DFT results

Crystal & Symmetry & Case & Theory & Remark & Result \\
\hline
tantalum pentoxide & Pbam, orthorhombic & - & DFT (r2SCAN) & doubtful & hole mass (harmonic mean over directions) 4.714 m_e \\
rock-salt indium arsenide & Fm-3m, cubic & substitutional sulfur on the arsenic site, 1 in 16 & DFT (r2SCAN) & - & substitution energy -1.41 eV \\
ScZr5Zn4 & P4/mmm, tetragonal & (110) facet, 9.2 Å film & DFT (PBEsol) & - & density of states within about 0.2 eV of the Fermi level 1.089 states/eV per atom \\
MnGaGe & I4/mmm, tetragonal & (001) facet, 17.2 Å film & hybrid DFT (HSE06) & doubtful: it includes the strain energy of another functional's geometry & surface energy 0.61 J/m2 \\
Ru2CoAl3 & P-3m1, trigonal & (10-10) facet, 10.8 Å film & hybrid DFT (HSE06) & - & density of states within about 0.2 eV of the Fermi level 0.332 states/eV per atom \\
RbMgRhCl6 & P312, trigonal & (11-20) facet, 12.5 Å film & TM & doubtful: it includes the strain energy of another functional's geometry & surface energy 0.42 J/m2 \\
Mo3S2Se4 & Cm, monoclinic & two-dimensional crystal, 2 layers & DFT (LDA) & doubtful & ionization potential 5.07 eV \\
YTaN2O & Pnma, orthorhombic & - & r2SCAN+rVV10 & doubtful: it includes the strain energy of another functional's geometry & formation energy -2.27 eV/atom \\
Sc4P3S & Cmmm, orthorhombic & - & DFT (r2SCAN) & - & elastic Debye temperature 580.3 K \\
BiSb5SeTe8 & Cm, monoclinic & two-dimensional crystal, 1 layer & PET-MAD-S 1.6+D3(BJ) (machine-learned potential) & - & formation energy -0.12 eV/atom \\
2H-ScCuO2 & P63/mmc & Na substituting for Cu, 1 in 8 & DFT (r2SCAN) & - & lattice constant a 3.214 Å; lattice constant c 11.50 Å; mean distance from the doped site to its 2 nearest neighbours 2.057 Å; change in volume per atom 1.180 % \\
Ga3As2Sb & P-4m2, tetragonal & neutral arsenic vacancy (site 3 of 3), 24-atom cell & hybrid DFT (HSE06) & - & computed gap between filled and empty levels 0.000 eV \\
Ba2SnBi2 & P4/mbm & (100) surface, 12.6 Å film & DFT (r2SCAN) & doubtful & density of states within about 0.2 eV of the Fermi level 0.294 states/eV per atom \\
VPt2Pd6 & Fmmm, orthorhombic & (100) facet, 3.8 Å film & DFT (r2SCAN) & - & work function 5.03 eV \\
orthorhombic perovskite SrNbO3 & - & (100) facet, 5.7 Å film & hybrid DFT (HSE06) & - & work function 2.36 eV \\
Hf5Mo5Ge6 & P321, trigonal & - & DFT (r2SCAN) & - & density of states within about 0.4 eV of the Fermi level 0.617 states/eV per atom \\